formula	symmetry	case	method	remark	result
trigonal MoWTa2C4	P3m1	-	MS-PBEl	doubtful: it includes the strain energy of another functional's geometry	enthalpy of formation -0.1 eV per atom
orthorhombic Sb2Se3	Pnma	-2% biaxial strain in the (100) plane	rVV10	-	frequency of the lowest Γ-point optical mode (negative values denote imaginary frequencies) 10.35 cm-1
rhombohedral CdPb4STe4	R-3m	-0.8% biaxial strain in the (0001) plane	DD-r2SCANH	-	calculated smallest direct gap 1.184 eV
rhombohedral Hg7Se3Te4	R3m	-	r²SCAN	-	enthalpy of formation -0.2 eV per atom